Crystal	Space group	Case	Method	Result
(100)-oriented monoclinic Mg4La3Sb5O21 surface	No. 5	-	r²SCAN	surface energy 1.2 J/m2
triclinic Al3BiTe6	No. 1	-	r²SCAN+rVV10	formation energy -0.4 eV/atom
trigonal Al2Ga2Zn2As4SeS	No. 156	-	HSE	formation energy -0.6 eV/atom
V3Mn4C5	P-3m1	double counting: fixed, bands: r2scan, kelvin: 600	r²SCAN+DMFT at 600 K with a fixed double counting	magnetic ions' share of the states at the poorer edge of the gap by DMFT, taken as 0 if there is no gap or a wide band sets it 0.00 %
rhombohedral RhNi3MnMg3	No. 166	-	r²SCAN	largest atomic moment 3.84 μB; magnetisation 0.52 T; size of the spin polarisation at Fermi level 18 %; lead of parallel spins over the best other order 62 meV per magnetic atom
cubic BiIr4ZrSc3Sb3	No. 215	-	r²SCAN	shear modulus 53 GPa; Young's modulus 141 GPa
tetragonal InCdMgCuSe4	No. 82	-	r²SCAN+rVV10	volume 26 Å³/atom
rhombohedral InGe2	No. 166	-	r²SCAN	formation energy 0.0 eV/atom
Sr3Ca2O5	R-3m	-	r²SCAN	volume 16 Å³/atom
monoclinic ZrZnBi2O6	No. 9	-	r²SCAN+rVV10	net magnetic moment 0.0 μB/atom
tetragonal Sn3GaAs5	No. 81	-	r²SCAN+rVV10	formation energy -0.1 eV/atom
ScNbFe2SiP	P4/nmm	-	r²SCAN	volume 14 Å³/atom
monoclinic CaCSbF	No. 12	-	r²SCAN	density 3.80 g/cm³; energy above competing phases 357 meV/atom; cohesive energy 4.79 eV/atom
monoclinic barium bismuthate	No. 12	-	r²SCAN	shear modulus 46 GPa; Young's modulus 122 GPa
monoclinic Ta2ZnYbKN5	No. 9	-	HSE	computed least direct gap 1.67 eV; density 7.48 g/cm³; energy above competing phases 130 meV/atom
rhombohedral Y3O3TeCl	No. 160	-	r²SCAN	density 5.11 g/cm³; energy above competing phases 57 meV/atom; cohesive energy 6.32 eV/atom